{"formula": "a-Si3N4 with an areal density of 4.3 per nm² for NH2 and 4.3 per nm² for NH", "case": "reaction N-[C3H7Cl2Si]* + MoO2Cl2 → N-MoOCl2(O[C3H7Cl2Si])* at a full inhibitor layer of trichloro(propyl)silane (bound by Si(nPr)Cl3 + H* → SiC3H7Cl2* + HCl; 2.6 per nm²), less one molecule per cell,, slab cell with a surface area of 1.16 nm²", "xc": "optB88-vdW//r2SCAN+rVV10", "remark": "not checked against measurements; an unconfirmed saddle; its edge-sharing tetrahedra may be unusually reactive; one patch of a glass that a learned potential made; the slab has a lower form", "transition-state energy (relative to the separated reactants) [eV]": 1.34, "activation barrier (from the adsorbed state) [eV]": 2.05}
{"formula": "HfSiO4 with an amorphous structure", "case": "reaction Hf-O + HCl → Hf-Cl + H-O of one molecule with one Hf-O bond, scissile bond 1.99 Å, one site picked for a low-lying TS, Hf reaction center bound to 5 O, departing O bound to 1 Si and 1 Hf at 109° from the scissile bond", "xc": "r2SCAN on r2SCAN+rVV10 geometries", "remark": "barely checked against measurements; a learned potential made the glass; probably about 0.2 eV too low, to judge by coupled cluster on molecules; the search is unsure in glasses with a metal; the attacked bond doesn't fully break", "transition-state energy (relative to the free gas and the empty glass) [eV]": 0.01, "activation barrier (from the molecule's lowest state beside the bond) [eV]": 0.20}
{"formula": "bare TiN(100)", "case": "reaction [C6H6N]* + Mo(PhEt)2 → [C6H6N]Mo(PhEt)* + PhEt (Mo(PhEt)2 = bis(ethylbenzene)molybdenum) at a full inhibitor layer of aniline (bound by aniline → C6H6N* + ½ H2; 4.5 per nm²), 1.78 nm² cell", "xc": "r2SCAN+rVV10", "remark": "not checked against measurements; a structure isn't fully relaxed; from a constrained structure, not a true saddle", "transition-state energy (relative to the separated reactants) [eV]": 5.56}
{"formula": "clean C54-TiSi2(001) surface", "case": "reaction MoO2Cl2 → MoOCl2* + O* at a full inhibitor layer of aniline (bound by aniline → C6H6N* + H*; 4.5 per nm²), slab cell with a surface area of 1.57 nm²", "xc": "r2SCAN+rVV10", "remark": "not checked against measurements; the slab has a lower form; the top may be a constrained point on the way into the layer", "transition-state energy (relative to the separated reactants) [eV]": 0.75, "shift of the transition-state energy by the inhibitor (inhibited less uninhibited surface, each at its best site) [eV]": 6.08}
{"formula": "clean Mo(110)", "case": "reaction [C5H7O2]* + MoO2Br2 → Br* + [C5H7O2]MoO2Br* at a full inhibitor layer of acetylacetone (enol) (bound by Hacac → C5H7O2* + ½ H2; 3.3 per nm²), slab cell with a surface area of 1.54 nm²", "xc": "r2SCAN+rVV10", "remark": "not checked against measurements; from a constrained structure, not a true saddle; the true top may be higher", "transition-state energy (relative to the separated reactants) [eV]": 0.45}
{"formula": "methylated amorphous SiO2 with 2.8 Si-CH3/nm² and 1.4 OH/nm² (model of SiOCH)", "case": "reaction O-H* + Ru(cymene)(chd) → O-Ru(cymene)(chd·H)* (Ru(cymene)(chd) = (1,3-cyclohexadiene)(p-cymene)ruthenium) at a full inhibitor layer of (dimethylamino)trimethylsilane (bound by SiMe3(NMe2) + H* → SiC3H9* + C2H7N; 0.7 per nm²), slab cell with a surface area of 1.45 nm²", "xc": "ωB97M-V//r2SCAN+rVV10", "remark": "not checked against measurements; from a constrained structure, not a true saddle; one patch of a glass that a learned potential made; the slab may have a lower form", "transition-state energy (relative to the separated reactants) [eV]": 0.82, "activation barrier (from the adsorbed state) [eV]": 1.77, "shift of the transition-state energy by the inhibitor (inhibited less uninhibited surface, each at its best site) [eV]": 0.92}
{"formula": "amorphous HfO2 with 6.7 OH/nm²", "case": "reaction O-H* + MoO2Cl2 → O-MoO2Cl* + HCl at a full inhibitor layer of acetylacetone (enol) (bound by Hacac + OH* → C5H7O2* + H2O; 3.3 per nm²), less one molecule per cell,, slab cell with a surface area of 1.19 nm²", "xc": "optB88-vdW//r2SCAN+rVV10", "remark": "not checked against measurements; from a constrained structure, not a true saddle; one patch of a glass that a learned potential made; the products lie above the transition state", "transition-state energy (relative to the separated reactants) [eV]": -0.91, "shift of the transition-state energy by the inhibitor (inhibited less uninhibited surface, each at its best site) [eV]": 0.05}
{"formula": "clean Ru(0001)", "case": "reaction Ru(chd)(CO)3 → Ru(chd)(CO)3* (between the inhibitors; Ru(chd)(CO)3 = tricarbonyl(1,3-cyclohexadiene)ruthenium) at a full inhibitor layer of butanal (bound by butanal → C4H7O* + ½ H2; 3.8 per nm²), less one molecule per cell,, slab cell with a surface area of 1.57 nm²", "xc": "r2SCAN+rVV10", "remark": "not checked against measurements; the inhibitors move aside, over an unknown barrier; the top may be a constrained point on the way into the layer", "transition-state energy (relative to the separated reactants) [eV]": -0.22, "activation barrier (from the adsorbed state) [eV]": 0.51}
{"formula": "amorphous Al2O3 with 7.2 OH/nm²", "case": "reaction [C6H6N]* + GaMe3 → Me* + [C6H6N]GaMe2 (GaMe3 = trimethylgallium) at a full inhibitor layer of aniline (bound by aniline + OH* → C6H6N* + H2O; 4.5 per nm²), less one molecule per cell,, slab cell with a surface area of 1.11 nm²", "xc": "r2SCAN+rVV10", "remark": "not checked against measurements; an unconfirmed saddle; one patch of a glass that a learned potential made; the slab has a lower form", "transition-state energy (relative to the separated reactants) [eV]": 0.34, "activation barrier (from the adsorbed state) [eV]": 1.28}
{"formula": "Cu2O(100) with 5.6 bridging OH per 100 Å² (model for the native oxide on copper)", "case": "reaction O-H* + MoCl5 → O-MoCl4* + HCl at a full inhibitor layer of butanethiol (bound by BuSH + OH* → C4H9S* + H2O; 5.6 per nm²), less one molecule per cell,, slab cell with a surface area of 1.43 nm²", "xc": "optB88-vdW//r2SCAN+rVV10", "remark": "not checked against measurements", "transition-state energy (relative to the separated reactants) [eV]": -0.13, "activation barrier (from the adsorbed state) [eV]": 1.05, "shift of the transition-state energy by the inhibitor (inhibited less uninhibited surface, each at its best site) [eV]": 1.59, "reaction energy (from the separated reactants to the adsorbed products) [eV]": -0.45, "reaction energy (from the separated reactants to the separated products) [eV]": -0.67}
{"formula": "disordered RuO2 layer on Ru(0001), with 3.8 OH per nm² (a model of ruthenium's native oxide)", "case": "reaction HfCl4 → HfCl3* + Cl* at a full inhibitor layer of acetic acid (bound by AcOH + OH* → C2H3O2* + H2O; 3.8 per nm²), less one molecule per cell,, slab cell with a surface area of 1.57 nm²", "xc": "optB88-vdW//r2SCAN+rVV10", "remark": "not checked against measurements; its electronic state is in doubt; one patch of a glass that a learned potential made; the reference layer relaxed to a lower form", "transition-state energy (relative to the separated reactants) [eV]": -1.31, "activation barrier (from the adsorbed state) [eV]": 0.39, "shift of the transition-state energy by the inhibitor (inhibited less uninhibited surface, each at its best site) [eV]": 0.55, "reaction energy (from the separated reactants to the adsorbed products) [eV]": -1.30}
{"formula": "clean Cu(111)", "case": "reaction RuO4 → RuO3* + O* at a full inhibitor layer of 2,2,6,6-tetramethyl-3,5-heptanedione (enol) (bound by Hthd → C11H19O2* + ½ H2; 1.3 per nm²), less one molecule per cell,, slab cell with a surface area of 1.48 nm²", "xc": "optB88-vdW//r2SCAN+rVV10", "remark": "not checked against measurements; the inhibitors move aside, over an unknown barrier", "transition-state energy (relative to the separated reactants) [eV]": -2.18, "activation barrier (from the adsorbed state) [eV]": 0.89, "shift of the transition-state energy by the inhibitor (inhibited less uninhibited surface, each at its best site) [eV]": -0.28, "reaction energy (from the separated reactants to the adsorbed products) [eV]": -2.44}